Computed values

Formula & Symmetry & Case & Functional & Atom-projected moment m of the Fe atoms closest to the surface [μB] \\
\hline
(211)-oriented Fe$_5$Si$_3$ surface & No. 229 & top layer half a layer of Fe$_2$Si$_2$, then Fe$_3$Si & r²SCAN & 2.55 \\